As substituting for S (site 2 of 3) in Sr2ZnS3 [Pnma] (1 in 24) was studied in DFT (r2SCAN), where its cell spin magnetic moment equals 1 μ_B and its maximum site-projected spin moment equals 0.376 μ_B.